Calculated properties

At the SevenNet-0 (machine-learned potential) level, BIr4Mg2Sc2 [I4/mmm] shows a B_0 of 175 GPa.